RbKTe in P4/nmm
functional: HSE06+D3
mean atomic volume: 40.6 Å³/atom

Ca3LaNi2 in C2/m
functional: r2SCAN meta-GGA
mean atomic volume: 29.1 Å³/atom